MgBeZn2S4 in R3m, -2.4% uniaxial strain along [1-100] / PBEsol / direction-averaged hole mass mh (harmonic mean): 0.517 m₀
SrLi4Se2Br2 in P4/mmm, tetragonal / r2SCAN / direction-averaged hole mass mh (harmonic mean): 0.899 m₀
MgCdO2 in P4/nmm / mBJ / direction-averaged hole mass mh (harmonic mean): 0.886 m₀
ZrSnHf2Si2O12 in C2 / PBE (remark: doubtful) / direction-averaged hole mass mh (harmonic mean): 2.899 m₀